{"formula": "GaAlP₂", "sg": "R3m", "case": "(112̄0) surface", "xc": "HSE06, with the vacuum from r2SCAN+rVV10", "ionization energy (HSE06) [eV]": 5.97, "HSE06 electron affinity of the most stable surface [eV]": 3.77}